[PBEsol on rescaled r²SCAN geometries] orthorhombic NiSi (Pnma, No. 62), Sᵢ diffusion, at rest S takes a site of Ni and pushes that atom out (remark: not checked against measurements; the small cell strains the saddle, raising its energy; an unconverged hop may be higher; a lower path may have been missed): diffusion barrier along [010] without ZPE correction = 1.37 eV, ZPE-corrected migration barrier in the [010] direction (ZPE from r2SCAN) = 1.38 eV